DFT results

According to r2SCAN+U, TlUAs₂O₈ (No. 164) has a magnetisation of 0.053 T.
At the DFT (r2SCAN) level, AuLa₂ (No. 12) shows a theoretical band gap of 0.00 eV.
According to DFT (r2SCAN), Al₂Pd₅Ta (No. 139) has an energy of formation of -0.64 eV/atom.
According to DFT (r2SCAN), SrPrIO6 (P-31c) has an electron density of states mass of 0.68 m_e, an effective density of conduction states at 300 K of 1.4e+19 per cm³, a distance to the next conduction band of 0.44 eV, a hole mass of 6.3 m_e, a hole density of states mass of 8.5 m_e and an effective density of valence states at 300 K of 6.2e+20 per cm³.
According to DFT (r2SCAN), In₈PtLa₂ (No. 123) has a wavelength (dip in reflectance) of 740 nm and a reflectance (dip in reflectance) of 64 %.
At the DFT (r2SCAN) level, Zn₄Pt₃Mg₂ (No. 12) shows a resistivity times mean free path along worst axis of 13.4 ×10⁻¹⁶ Ω m².
At the r2SCAN+rVV10 level, Mo₃Te₄Se₂ (No. 187) shows an electron density of states mass of 1.5 m_e, an effective density of conduction states at 300 K of 4.4e+19 per cm³, a distance to the next conduction band of 0.89 eV, a hole mass of 1.3 m_e, a hole density of states mass of 2.2 m_e and an effective density of valence states at 300 K of 8.4e+19 per cm³.
According to r2SCAN+rVV10, C₁₄H₁₂CoN₄O₂ (No. 15) has an electrons per atom (filled shells, Co 3d) of 7.2, a band centre from the valence band top (filled shells, Co 3d) of -2.10 eV, an electrons per atom (filled shells, C 2p) of 2.6, a band centre from the valence band top (filled shells, C 2p) of -5.60 eV, an electrons per atom (filled shells, O 2p) of 4.6 and a band centre from the valence band top (filled shells, O 2p) of -4.91 eV.